Simulation summary

According to PET-OMat-S (machine-learned potential), ScAlN2 (space group Cm, no. 8) has an average volume per atom of 12.3 Å³/atom.